[HSE03] orthorhombic ScTiN (Pnma, #62): DOS near EF (about ±0.4 eV) = 0.576 states/eV per atom
[r2SCAN meta-GGA] cubic LuB12 (Fm-3m, #225), (001) facet, 3.7 Å film: γ_surf = 3.81 J/m2